According to r2SCAN+rVV10, the P21/c monoclinic phase of HfO₂ with Sm dopants at 18.8% of cation sites and charge-neutralizing O vacancies at 4.69% of sites (fully relaxed, single Hf₂₆Sm₆O₆₁ SQS) (remark: not checked against measurements; the polar phase is strongly distorted) has a ΔE relative to the polar Pca2_1 phase of 8.5 meV per formula unit. At the DFT (LDA) level, tetragonal (P42/nmc) HfO2 with Al on 12.5% of the cation sites, Ge on 6.25% of the cation sites and compensating vacancies on 3.12% of the O sites (stress-free, one quasi-random Hf26Al4Ge2O62 cell) (remark: the same calculation in r2SCAN+rVV10 missed its lab check; the polar phase is strongly distorted; the tetragonal cell is distorted, and is tetragonal only on average) shows a ΔE relative to the polar Pca2_1 phase of -78.5 meV per formula unit. According to DFT (r2SCAN), t-HfO₂ (space group P42/nmc) with 6.25% Al on cation sites, 1.56% compensating V_O and 1.56% uncompensated V_O, each per O site (fully relaxed, single Hf₃₀Al₂O₆₂ SQS) (remark: the same calculation in r2SCAN+rVV10 missed its lab check; the tetragonal cell is distorted, and is tetragonal only on average) has a ΔE relative to the polar Pca2_1 phase of 29.7 meV per formula unit. According to HSE06 on r2SCAN+rVV10 geometries, Ba-substituted Pbca Hf₀.₅Zr₀.₅O₂ (antipolar orthorhombic), Ba/(all cations) = 9.38%, compensating O vacancy site fraction = 4.69% (fully relaxed, single Zr₁₅Hf₁₄Ba₃O₆₁ SQS) (remark: not checked against measurements; a more distorted form of the stress-free polar phase is lower) has a ΔE relative to the polar Pca2_1 phase of -10.3 meV per formula unit. At the DFT (PBEsol) level, tetragonal (P42/nmc) ZrO₂ co-doped with 9.38 at.% Al and 9.38 at.% V (cation basis) (fully relaxed, single Zr₂₆Al₃V₃O₆₄ SQS) (remark: the same calculation in r2SCAN+rVV10 missed its lab check; the polar phase is strongly distorted; the tetragonal cell is distorted, and is tetragonal only on average) shows a ΔE relative to the polar Pca2_1 phase of -45.9 meV per formula unit. According to DFT (PBEsol), ZrO₂:Al,Sc (P21/c monoclinic), Al on 6.25% and Sc on 6.25% of cation sites, compensating vacancies on 3.12% of O sites (fully relaxed, single Zr₂₈Al₂Sc₂O₆₂ SQS) (remark: not checked against measurements; a more distorted form of the stress-free polar phase is lower) has a ΔE relative to the polar Pca2_1 phase of -53.3 meV per formula unit. At the DFT (LDA) level, Ga-substituted Pbca ZrO₂ (antipolar orthorhombic), Ga/(all cations) = 6.25%, compensating O vacancy site fraction = 1.56% (fully relaxed, single Zr₃₀Ga₂O₆₃ SQS) (remark: not checked against measurements) shows a ΔE relative to the polar Pca2_1 phase of 3.1 meV per formula unit. At the r2SCAN+rVV10 level, vacancy-compensated HfO₂:Y (space group P42/nmc, 6.25 at.% Y on a cation basis, 1.56% of O sites empty, dopants successively filling neighboring cation planes ⊥ b of the polar phase) (unstrained Hf₃₀Y₂O₆₃ supercell) (remark: this method missed its lab check; the tetragonal cell is distorted, and is tetragonal only on average) shows a ΔE relative to the polar Pca2_1 phase of 45.0 meV per formula unit.